Calculated properties

- antifluorite Li₂O: r2SCAN Bader volume averaged over Li sites 2.9 Å3, Bader volume averaged over O sites 18.2 Å3